Q: What does WC give for Ba4H4At3Cl [I4mm] (remark: doubtful: it includes the strain energy of another functional's geometry)?
A: The energy of mixing from BaHAt and BaHCl in the P4/nmm structure is 24.35 meV/atom.